Computed values

Compound & System & Functional & TS bond distance C-O, shorter of the two bonds formed in the reaction [Å] & Distance between C and O at the transition state, the longer of two bonds the reaction forms [Å] & Minimum possible magnitude of the imaginary frequency at the saddle point [cm-1] \\
\hline
hydroxylated α-cristobalite SiO$_{2}$(101) with 4.9 single silanols per nm² & reaction O-Y(C5H5)2* + O3 → O-Y(C5H5)(C5H5O3)* (oxidant's insertion; following O-H* + YCp3 → O-Y(C5H5)2* + CpH; the grafted Y is bonded to one O and one OH of the surface), surface cell area 1.63 nm² & r²SCAN+rVV10 & 1.77 & 2.58 & 255 \\